With RPBE + defect scattering theory, we obtain for the Ta interstitial in CoSi2 in Fm-3m (remark: not checked against measurements) a residual resistivity increase per at.% of defects, dilute limit of 8.37 μΩ cm per at.%.